Computed values

* amorphous In-Ga-Zn oxide (In:Ga:Zn = 4:1:1), O atom (bonded to 1 In, 1 Ga and 1 Zn; to 2 In, 1 Ga and 1 Zn without the defect; 3.31 Å from the defect) at an O vacancy holding one H (charge -1; as H on metal; the missing O was bonded to 4 In; nearest metals In at 1.8 Å, In at 2.1 Å, In at 2.5 Å, In at 2.5 Å and Ga at 3.4 Å): LAK on r²SCAN geometries (remark: such values missed their lab check; a learned potential made the glass; it may ionize in a larger cell; metals trap two of the electrons, and in HSE06 such forms are almost never as stable as charge +1) quadrupole coupling C_Q of ¹⁷O 4.75 MHz